| Compound | Symmetry | Functional | Color coordinate L* | CIELAB red-green coordinate a* | CIELAB b* (+ yellow, − blue) | Chroma C* |
|---|---|---|---|---|---|---|
| rhombohedral Co4MnSi2V | R-3m, No. 166 | r²SCAN | 75 | 0.00 | -10 | 10 |
| La2YMgC | P4/mmm | r²SCAN | 76 | 1 | -1 | 1 |
| orthorhombic AgMg8Pt2 | Imm2, No. 44 | r²SCAN | 89 | -3 | 1 | 3 |
| orthorhombic Be2Ir | Cmcm, No. 63 | r²SCAN | 74 | -1 | 1 | 1 |
| orthorhombic CaMg5Rh6 | Immm, No. 71 | r²SCAN | 79 | 1 | 5 | 5 |
| tetragonal Ag3Ba2GaGe4 | P-4m2, No. 115 | r²SCAN | 75 | -2 | 1 | 2 |
| Pd8As2Se | C2/m | r²SCAN | 76 | 2 | 1 | 2 |
| Zr3NiO | Cmcm | r²SCAN | 78 | 2 | 5 | 6 |
| monoclinic AgBaGa | C2/m, No. 12 | r²SCAN | 75 | 2 | 1 | 2 |
| monoclinic GaIn6Mg2 | C2/m, No. 12 | r²SCAN | 94 | 0.00 | -1 | 1 |
| orthorhombic Ni4Pd | Immm, No. 71 | r²SCAN | 87 | 0.00 | 2 | 2 |
| BaMg4Ge3 | P4/mmm | r²SCAN | 76 | -1 | -5 | 5 |